Simulation summary

Within r²SCAN, Mn2Ni2N (space group P4/mmm) is found to have a transport spin polarization for the optimal current direction of 0.0 %, a largest altermagnetic splitting between spin-up and spin-down bands of 0.00 eV, an average altermagnetic spin splitting of 0.000 eV and an energy of the lowest non-altermagnetic order relative to the lowest altermagnetic order of -66.6 meV per magnetic atom.
Within r²SCAN+rVV10, BaRu2O6 (space group Fm-3m) is found to have a transport spin polarization for the optimal current direction of 0.0 %, a largest altermagnetic splitting between spin-up and spin-down bands of 0.00 eV and an average altermagnetic spin splitting of 0.000 eV.